r2SCAN+D3(BJ) predicts that Sn5S7Se3 in P3m1 has a mean electron effective mass of 0.37 m_e.
r2SCAN+rVV10 gives Zr₂LaKO₆ in I-42m ((001)-plane biaxial strain: +2.4%, cell clamped out of plane) a mean electron effective mass of 1.49 m_e.
PW91 gives InY₂N₃ in P-3m1 a mean electron effective mass of 0.42 m_e.
PBEsol+D3(BJ) predicts that ordered Mg₀.₅Zn₀.₅O in R3m ((10-10)-plane biaxial strain: -2.25%) has a mean electron effective mass of 0.24 m_e.